tetragonal Ge₂La₂OY₂(100) surface (I4/mmm, #139), d_slab = 11.3 Å by PBEsol => density of electronic states g(E) within roughly 0.2 eV on either side of the Fermi level 0.984 states/eV per atom
hexagonal AuIr₂Mg₃Y₃ (P6̄2m, #189) by v2-sregTM => density of electronic states g(E) within roughly 0.2 eV on either side of the Fermi level 0.637 states/eV per atom
monoclinic S₂Se₄Sn₂V (Cm, #8) by r2SCAN+D3(BJ) => density of electronic states g(E) within roughly 0.2 eV on either side of the Fermi level 0.289 states/eV per atom, spin polarization near EF 73.12 %, largest local magnetic moment (spin contribution) 1.373 μB
Ag₁₂Au₂In₅, slab model of the (100) surface, ~13 Å thick, indexed on the ordered crystal's axes, outermost In replaced by Al by HSE06 => density of electronic states g(E) within roughly 0.2 eV on either side of the Fermi level 0.291 states/eV per atom
monoclinic Hf₂N₃Sc₂(001) surface (C2/m, #12), d_slab = 10.8 Å by HSE06 => density of electronic states g(E) within roughly 0.2 eV on either side of the Fermi level 0.311 states/eV per atom
Sc2O (I41/amd), (100) surface, 10.9 Å film by r2SCAN+D3(BJ)-ATM => density of electronic states g(E) within roughly 0.2 eV on either side of the Fermi level 0.710 states/eV per atom
rhombohedral InLa₄Zn₂ (R3̄m, #166) by r2SCAN => density of electronic states g(E) within roughly 0.2 eV on either side of the Fermi level 1.002 states/eV per atom
MgSc4PtCu2 (R-3m) by PBEsol => density of electronic states g(E) within roughly 0.2 eV on either side of the Fermi level 0.788 states/eV per atom, polycrystalline shear modulus in the Voigt-Reuss-Hill approximation 35.21 GPa, E_Hill 93.32 GPa, C11 146.3 GPa, C12 70.95 GPa, C13 54.24 GPa
tetragonal Cu₂P (P4/nmm, #129) by PBEsol => density of electronic states g(E) within roughly 0.2 eV on either side of the Fermi level 0.316 states/eV per atom
tetragonal Au₄HfSc(110) surface (P4/mmm, #123), d_slab = 7.5 Å by r2SCAN => density of electronic states g(E) within roughly 0.2 eV on either side of the Fermi level 0.567 states/eV per atom
Zr2Si (I4/mmm), (001) surface, 7.6 Å film by rVV10 => density of electronic states g(E) within roughly 0.2 eV on either side of the Fermi level 1.204 states/eV per atom
MgNi₂Si₂, slab model of the (100) surface, ~11 Å thick, indexed on the ordered crystal's axes, outermost Mg replaced by Cd by r2SCAN => density of electronic states g(E) within roughly 0.2 eV on either side of the Fermi level 0.419 states/eV per atom